| compound | system | theory | remark | result |
|---|---|---|---|---|
| one Xe atom on free-standing graphene with a six-atom hole (one ring) | - | r2SCAN+rVV10 | r2SCAN+rVV10 missed its lab check on the few such cases measured | energy of the penetration transition state with respect to the free gas 0.36 eV; physisorption energy (negative if bound) -0.195 eV; activation energy for permeation from the physisorbed state 0.56 eV |
| clean surface of Al₂O₃ in the amorphous phase | F atom (in F5W; bonded to W, and to Al of the surface; F-W 2.00 Å, F-surface Al 1.99 Å) of reacted WF6 (split into F5W (on Al and O) and F (on Al)), at a coverage of 0.90/nm² | r2SCAN ΔSCF on r2SCAN+rVV10 geometries | not checked against measurements; one small patch, and a learned potential made the glass; other products may be lower | ΔBE_initial(F 1s) vs. F bonded to W in WF₆(g) -0.97 eV |